{"compound": "tetragonal BaIr2Zn2B", "space_group": "P4/mmm, #123", "method": "r2SCAN", "net spin moment [Bohr magnetons per atom]": 0.00}